{"compound": "MgSiSe₃", "space_group": "R3̄", "method": "HSE06", "formation energy per atom [eV/atom]": -0.69}
{"compound": "Sr₂ScO₃H", "space_group": "I4mm", "method": "RPA@r2SCAN", "formation energy per atom [eV/atom]": -2.83}
{"compound": "W₂Ru₃Ir₃ intermetallic", "space_group": "Amm2", "method": "SCAN+rVV10", "formation energy per atom [eV/atom]": -0.34}
{"compound": "MgGa5O8", "space_group": "F-43m", "method": "HSE06", "formation energy per atom [eV/atom]": -1.93}
{"compound": "YScSbAsO₈", "space_group": "I4̄m2", "method": "MACE-MPA-0 (machine-learned potential)", "formation energy per atom [eV/atom]": -2.39}
{"compound": "Na₆Al₂As₃P", "space_group": "Cm", "method": "r2SCAN+D4", "formation energy per atom [eV/atom]": -0.64}
{"compound": "ZnMnP (zinc manganese phosphide)", "space_group": "P4/nmm", "method": "LDA", "remark": "doubtful: it includes the strain energy of another functional's geometry", "formation energy per atom [eV/atom]": -0.28}
{"compound": "YPt₃P (yttrium platinum phosphide)", "space_group": "P4mm", "method": "PBEsol", "formation energy per atom [eV/atom]": -1.05}